Calculations on zircon-type lutetium(III) phosphate with DFT (r2SCAN) yield a frequency of the highest polar LO mode of 1192 cm^-1.